Simulation summary

Ga on the Al site complexed with C on the O site in α-alumina (charge-state-specific ground-state geometry) was studied in r2SCAN (remark: not checked against measurements), where its relaxation volume at charge -1, Fermi level at the top of the valence band equals 9.6 Å3 and its charge-state -1 relaxation volume, Fermi level pinned to the conduction band edge equals 1.6 Å3. Pd at an interstitial site in cuprite (cuprous oxide) (in the lowest-energy configuration along its migration path) was studied in PBEsol (remark: a rival form or path lies close; not checked against measurements), where its defect relaxation volume for q = 0 equals 4.4 Å3. Within r2SCAN, a Cu vacancy complexed with C at an interstitial site in Cu₃Al (Pmmn) (Cu vacancy at Wyckoff 2b, a < b) is found to have a relaxation volume in a 192-site supercell of 4.4 Å3, a separation between the defect atom and its nearest Cu neighbour of 1.92 Å, a distance from the C defect atom to the center of the vacant site of 1.66 Å and a Q_Bader(C), defect atom of -1.88 e. Within r2SCAN, a Mg vacancy complexed with Sc on the Mg site in magnesium oxide (charge-state-specific ground-state geometry) (remark: not checked against measurements) is found to have a relaxation volume at charge +1, Fermi level at the top of the valence band of 4.4 Å3 and a charge-state +1 relaxation volume, Fermi level pinned to the conduction band edge of 14.2 Å3.